Simulation summary

1. bare Cu(100) substrate, ordered monolayer of the sulfonic acid C18H38O3S (R-SO3H → RSO3* + ½ H2, R = octadecyl), 3.94 molecules/nm², 1 per cell: r²SCAN+rVV10 on rev-vdW-DF2 geometries (remark: not checked against measurements) reaction energy per molecule (from the uncoated surface and the gas, negative if favourable) -3.12 eV, work function of the uncoated surface 4.70 eV
2. bare α-Al2O3(0001), ordered monolayer of the thiol C10H5F17S (R-SH → RS* + H*, R = 1H,1H,2H,2H-perfluorodecyl, H* on a surface anion), 3.41 molecules per nm², 2 per cell: optB88-vdW on rev-vdW-DF2 geometries (remark: not checked against measurements) reaction energy per molecule (from the uncoated surface and the gas, negative if favourable) -2.73 eV
3. HfO$_2$($\bar{1}$11) (monoclinic, clean surface), ordered monolayer of the phosphonic acid C11H25O3P (R-PO(OH)2 → RPO3H* + H*, R = undecyl, H* on a surface anion), 2.29 molecules/nm², 1 per cell: rev-vdW-DF2 (remark: not checked against measurements; protons moved, so the layer isn't quite the equation's product) reaction energy per molecule (from the uncoated surface and the gas, negative if favourable) -4.33 eV, reaction energy per area (from the uncoated surface and the gas, negative if favourable) -9.9 eV/nm²